Simulation summary

According to r2SCAN+rVV10, perovskite-type CaTiO3 in which zirconium replaces 1 of the titanium atoms in 8 formula units (stress σ = 0) (remark: not checked against measurements) has an energy relative to 0.875 perovskite CaTiO3 + 0.125 perovskite CaZrO3 of 43.6 meV per formula unit.